Formula, Symmetry, Method, Formation enthalpy [eV per atom]
Zr2I3Br3, P-62m, r2SCAN, -1.37
orthorhombic Al1 B1 F2 O2, Pnma, PBE0, -2.97